Computed values

[hybrid DFT (HSE06)] strontium magnesium iodide (Sr2MgI6) (space group C2/m, #12): calculated layer band gap = 4.70 eV
[PBE0] ordered Hf0.5Zr0.5O2 (space group Pc, #7), Ti_Hf–Al_Zr, an ordered alloy: binding energy (positive if they attract) (Al_Zr(0) + Ti_Hf(0) → Al_Zr–Ti_Hf(0)) = 0.18 eV, binding energy (positive if they attract) (Al_Zr(-1) + Ti_Hf(0) → Al_Zr–Ti_Hf(-1)) = 0.24 eV, binding energy (positive if they attract) (Al_Zr(-1) + Ti_Hf(-1) → Al_Zr–Ti_Hf(-2)) = -0.02 eV, binding energy (positive if they attract) (Al_Zr(-1) + Ti_Hf(-2) → Al_Zr–Ti_Hf(-3)) = -0.13 eV